ZnGa2Ni3 [P-3m1, #164] was studied in SCAN, where its E_form equals -0.36 eV/atom. Zn3BeSe4 [P-43m, #215] was studied in r2SCAN, where its mass density equals 5.088 g/cm^3, its average nearest-neighbor distance equals 2.337 Å, its unit-cell parameter a equals 5.540 Å, its average bond length from Zn to its 4 closest atoms equals 2.444 Å and its average bond length from Be to its 4 closest atoms equals 2.272 Å.